DFT results

Formula; Space group; System; Theory; Work function Φ [eV]
PtCuSn2; P-3m1, #164; (10-10) slab, film 14.2 angstroms in thickness; DFT (LDA); 4.60
AuCoAs2; P-3m1, #164; (11-20) slab, film 7.7 angstroms in thickness; DFT-PBEsol; 4.96